* near-interfacial interstitial C in a stack of nitrided SiO2 on the polar faces of 4H-SiC, 1.2 Å into the amorphous SiO2 from interface 1, the Si face, (0001), of 4H-SiC against nitrided SiO2, bonded to 1 C + 1 H at charge +2, bonded to 1 C + 1 H + 2 Si at charge -2: HSE06 (remark: one site in one model; the defect moves or rebonds away from this site; not converged with the cell's size; this method missed its lab check; includes rebonding) optical transition level for charge +2 → +1 above E_V of 4H-SiC 1.76 eV, relaxation energy after the vertical transition from charge +2 to +1 1.09 eV, optical transition level for charge +1 → +2 above E_V of 4H-SiC -0.38 eV, relaxation energy after the vertical transition from charge +1 to +2 1.05 eV, configuration coordinate displacement ΔQ for the +2/+1 transition 7.5 amu^½ Å